First-principles data

compound & symmetry & functional & energy of formation [eV per atom] & experiment \\
\hline
strontium beryllium oxide Sr$_{2}$BeO$_{3}$ & C2/m, #12 & r2SCAN & -2.95 & - \\
SrGaGeH & P3m1, #156 & r2SCAN+rVV10 & -0.61 & - \\
BaNdO(BO$_{3}$) & P-62m, #189 & PBE0 & -3.11 & - \\
monoclinic ZnMoO$_{4}$ & - & LDA & -2.10 & ZnMoO4 (P-1): formation enthalpy = -1139.7 kJ/mol, or -1.9687 eV/atom \\
Li2CaZrSe4 & C2 & r2SCAN & -1.70 & - \\
CuIn & P213 & r2SCAN & 0.11 & - \\
potassium zirconium telluride K$_{2}$ZrTe$_{3}$ & Cmc2$_{1}$, #36 & r2SCAN+rVV10 & -1.18 & - \\
MoO3·2H2O & P21 & r2SCAN+rVV10 & -1.46 & H2MoO4(H2O) (P21/c): formation enthalpy = -1360 kJ/mol (298.15 K, yellow form) \\
uranium vanadium oxide UVO$_{5}$ & Pbcm, #57 & r2SCAN+rVV10 & -3.03 & - \\
kesterite Cu$_{2}$ZnSiS$_{4}$ & I-4, #82 & HSE06 & -0.70 & - \\
Na2WO4 & C2/c & r2SCAN+rVV10 & -2.30 & Na2WO4 (cubic, Fd-3m): formation enthalpy = -1546.8 kJ/mol (298 K) \\
Zr-Rh compound ZrRh & Cmcm, #63 & r2SCAN & -0.87 & - \\